Simulation summary

SevenNet-0 (machine-learned potential) gives CuCo<sub>2</sub>Nb (Fm-3m) (fixed NbCo<sub>2</sub>Al cell) a lowest optical phonon at the zone centre (negative if imaginary) of 89.19 cm⁻¹.
DFT (PBEsol) gives V3W (Fm-3m) (remark: without LO-TO splitting) a highest zone-center phonon frequency of 287 cm-1.